Simulation summary

Q: What does r2SCAN+rVV10 give for an orthorhombic (Pca2_1) Hf<sub>0.5</sub>Zr<sub>0.5</sub>O<sub>2</sub>(001) ferroelectric capacitor with O-terminated IrO<sub>2</sub>(100) electrodes at zero bias (8 cation planes thick, ordered alloy, rutile IrO2 strained to fit the film, abrupt single-domain model, polarization counted from cubic fluorite, with 1 O added for each outermost cation at its top interface, polarized away from the top interface, planes counted from the interface that the polarization points away from) (remark: not checked against measurements; the film became distorted at an interface)?
A: The out-of-plane polar cation–anion displacement in cation layer 7 is 0.16 Å.

Q: What does r2SCAN+rVV10 give for a short-circuited Ir(001)/KNbO<sub>3</sub>(001)/Ir(001) capacitor with a tetragonal P4mm film (thickness 16 cation planes, terminations NbO<sub>2</sub> (bottom) and KO (top), fcc Ir strained to fit the film, abrupt monodomain, upward polarization reached by spontaneous reversal of an initially downward one, plane 1 at the bottom interface) (remark: not checked against measurements)?
A: The out-of-plane polar cation–anion displacement in cation layer 7 is 0.15 Å, the out-of-plane polar cation–anion displacement in cation layer 8 is 0.09 Å, the out-of-plane polar cation–anion displacement in cation layer 9 is 0.15 Å, the out-of-plane polar cation–anion displacement in cation layer 10 is 0.09 Å, the out-of-plane polar cation–anion displacement in cation layer 11 is 0.15 Å and the out-of-plane polar cation–anion displacement in cation layer 12 is 0.09 Å.

Q: What does r2SCAN+rVV10 give for a RuAl/Hf<sub>0.5</sub>Zr<sub>0.5</sub>O<sub>2</sub>/RuAl capacitor (polar Pca2_1 (001) film, (110) electrodes, short-circuited) (8 cation planes thick, ordered alloy, CsCl-type RuAl strained to fit the film, abrupt single-domain model, polarization counted from cubic fluorite, with 1/2 O added and 1/2 H added for each outermost cation at its top interface, polarized away from the top interface, planes counted from the interface that the polarization points away from) (remark: not checked against measurements)?
A: The out-of-plane polar cation–anion displacement in cation layer 7 is 0.31 Å.

Task: estimate the r2SCAN+rVV10 result for a wurtzite-phase GaN(0001) capacitor with MoO<sub>2</sub>-terminated SrMoO<sub>3</sub>(001) top and bottom electrodes shorted together (8 cation planes thick, cubic perovskite SrMoO3 strained to fit the film, abrupt single-domain model, planes counted from the interface that the polarization points away from) (remark: not checked against measurements).
Answer: out-of-plane polar cation–anion displacement in cation layer 7 0.62 Å and out-of-plane polar cation–anion displacement in cation layer 8 0.63 Å

Task: estimate the r2SCAN+rVV10 result for a shorted capacitor of tetragonal (P4mm) PbTiO3 (001) between Rh(001) electrodes (16 cation planes thick, ending in TiO2 below and PbO above, fcc Rh strained to fit the film, abrupt single-domain model, polarized toward the top interface, planes counted from the interface that the polarization points away from) (remark: not checked against measurements).
Answer: out-of-plane polar cation–anion displacement in cation layer 7 0.34 Å, out-of-plane polar cation–anion displacement in cation layer 8 0.47 Å, out-of-plane polar cation–anion displacement in cation layer 9 0.34 Å, out-of-plane polar cation–anion displacement in cation layer 10 0.47 Å, out-of-plane polar cation–anion displacement in cation layer 11 0.34 Å and out-of-plane polar cation–anion displacement in cation layer 12 0.47 Å

Q: What does r2SCAN+rVV10 give for a short-circuited capacitor of wurtzite Al<sub>0.67</sub>Sc<sub>0.33</sub>N (0001) between a Pt(111) bottom electrode and a W(110) top electrode (8 cation planes thick, ordered alloy with zigzag chains of the rarer cation, fcc Pt and bcc W strained to fit the film, abrupt single-domain model, polarized toward the top interface, planes counted from the interface that the polarization points away from) (remark: not checked against measurements; an electrode reconstructed)?
A: The out-of-plane polar cation–anion displacement in cation layer 7 is 0.49 Å and the out-of-plane polar cation–anion displacement in cation layer 8 is 0.52 Å.

Task: estimate the r2SCAN+rVV10 result for the short-circuited TiN(111)/wz-Al<sub>0.67</sub>Sc<sub>0.33</sub>N(0001)/TiN(111) heterostructure with each electrode terminated by its Ti plane (8 cation planes thick, ordered alloy with zigzag chains of the rarer cation, rock-salt TiN strained to fit the film, abrupt single-domain model, polarized from bottom to top, with one added N atom in the layer of cation plane 7 from the bottom, one per 55 Å², neutral cell, planes counted from the interface that the polarization points away from) (remark: not checked against measurements; the electrode is strained by up to 5.6%; the defect may be spread over several sites).
Answer: out-of-plane polar cation–anion displacement in cation layer 7 0.48 Å and out-of-plane polar cation–anion displacement in cation layer 8 0.33 Å

Q: What does r2SCAN+rVV10 give for a wurtzite Al<sub>0.75</sub>Y<sub>0.25</sub>N(0001) thin-film capacitor with its top and bottom Ni(111) electrodes shorted together (thickness 8 cation layers, zigzag-chain ordering of the minority cation, fcc-Ni strained to the film's in-plane lattice, single domain, abrupt interfaces, P pointing from the first layer to the last) (remark: not checked against measurements)?
A: The out-of-plane polar cation–anion displacement in cation layer 7 is 0.59 Å and the out-of-plane polar cation–anion displacement in cation layer 8 is 0.61 Å.

Task: estimate the r2SCAN+rVV10 result for a wurtzite Al<sub>0.67</sub>Sc<sub>0.33</sub>N(0001) thin-film capacitor with its top and bottom Mo(110) electrodes shorted together (8 cation planes thick, ordered alloy with zigzag chains of the rarer cation, bcc Mo strained to fit the film, abrupt single-domain model, with 1/3 N added for each outermost cation at its top interface, polarized away from the top interface, planes counted from the interface that the polarization points away from) (remark: not checked against measurements; an electrode reconstructed).
Answer: out-of-plane polar cation–anion displacement in cation layer 7 0.51 Å and out-of-plane polar cation–anion displacement in cation layer 8 0.54 Å